First-principles data

1. clean C54-TiSi2(001), C atom (bonded to N and 3 C; one of 2 alike) of intact adsorbed SiH2(NHtBu)2, coverage 0.64 per nm²: r²SCAN+rVV10 (remark: the thin slab distorts; the surface is metastable, as it has a lower form; at best metastable, as a reacted form is lower) carbon–nitrogen bond length 1.47 Å, minimum C–C bond length 1.53 Å, maximum bond distance r_max(C–C) 1.54 Å, z − z(top heavy atom of the adsorbate-free surface) 3.8 Å